Calculated properties

HSE06 run on MoWGe₄ [C2/m, monoclinic] finished: theoretical energy band gap = 0.00 eV
HSE06 run on NbAlO₄ [F4̄3m, cubic] finished: theoretical energy band gap = 6.62 eV
HSE06 run on Au₂KPSe₄ [I222, orthorhombic], at 1.5 gigapascals finished: theoretical energy band gap = 1.57 eV
GLLB-SC run on MgRbSbI₆ [P312, trigonal], at 8 gigapascals finished: theoretical energy band gap = 3.27 eV
DSH run on Li₂RbSbBr₆ [R3̄, rhombohedral], +1.6% (0001) biaxial strain, out-of-plane dimension fixed finished: theoretical energy band gap = 4.98 eV
evGW@r²SCAN run on vacancy-ordered double perovskite Cs2GeCl6 [Fm-3m] finished: theoretical energy band gap = 6.17 eV
DD-r²SCANH run on B₄P₂AsSb [Pmm2, orthorhombic], at 15 gigapascals finished: theoretical energy band gap = 1.23 eV
r²SCAN+SOC run on BaSr5Ga6 [Cm] finished: theoretical energy band gap = 0.00 eV